Calculated properties

AgZnSn [P6_3mc, #186] by DFT (PBEsol) -> lowest Γ-point phonon frequency excluding acoustic modes (imaginary reported as negative) -27.17 1/cm
MgCdF4 [I4_1md, #109] by TPSSh -> theoretical Eg 5.50 eV